Calculated properties

| compound | symmetry | functional | result |
|---|---|---|---|
| Cs3US4 | Cmmm, No. 65 | r2SCAN+rVV10 | sizes of spin moments (with spin-orbit coupling, U) 1.07 μB |
| MnNi15Sb4 | P4/mmm, No. 123 | r²SCAN | sizes of spin moments (with spin-orbit coupling, Mn) 3.65 μB; net spin moment (with spin-orbit coupling) 6.82 μB per formula unit |
| BaPtOsO6 | P312, No. 149 | r²SCAN | sizes of spin moments (with spin-orbit coupling, Os) 0.79 μB; net spin moment (with spin-orbit coupling) 1.88 μB per formula unit |
| Rb2GaPuBr6 | P2_1/c, No. 14 | r2SCAN+U | sizes of spin moments (with spin-orbit coupling, Pu) 4.64 μB |
| Tl3TcBr7 | Cm, No. 8 | r2SCAN+rVV10 | sizes of spin moments (with spin-orbit coupling, Tc) 2.12 μB |
| Ba4CoTa10O30 | Imm2 | r2SCAN+U | sizes of spin moments (with spin-orbit coupling, Co) 2.63 μB; net spin moment (with spin-orbit coupling) 3.00 μB per formula unit |
| YbNi5Si3 | Pnma, No. 62 | r²SCAN | sizes of spin moments (with spin-orbit coupling, Yb) 0.16 μB |
| Rb2U3PuO12 | R-3m, No. 166 | r2SCAN+U | sizes of spin moments (with spin-orbit coupling, Pu) 3.35 μB; net spin moment (with spin-orbit coupling) 3.82 μB per formula unit |